With ωB97M-V//ωB97X-D3(BJ), we obtain for the gas-phase ligand exchange Ir(acac)(CO)2 + BH3 → IrH(CO)2 + BH2OC(CH3)(CHC(CH3)(O)) (acac: acetylacetonate) (remark: not checked against measurements) a 298 K reaction enthalpy of 8.6 kJ/mol, a ΔG_r at 1 bar and 100 °C of -7.5 kJ/mol, a ΔG_r at 1 bar and 200 °C of -12.3 kJ/mol, a ΔG_r at 1 bar and 300 °C of -17.1 kJ/mol and a ΔG_r at 1 bar and 400 °C of -21.9 kJ/mol.
With rev-vdW-DF2, we obtain for an ordered monolayer of the amine C18H39N (R-NH2 → RNH2*, R = octadecyl) on α-Al2O3 (surface orientation (0001), no adsorbates) (3.41 × 10¹⁴ molecules/cm², 2 per cell) (remark: this kind of calculation missed its lab check) a height of the monolayer's topmost atom above that of the uncoated surface, excluding hydrogen atoms of 15.7 Å.